First-principles data

compound & symmetry & system & theory & elastic strain energy [meV/atom] & stress along the uniaxial loading direction (positive for tension) [GPa] \\
\hline
NbO6Sr2Ti & P4/mmm & under uniaxial strain of +1.2% in the [001] direction & PET-MAD-S 1.6 (machine-learned potential) & 1.526 & 3.232 \\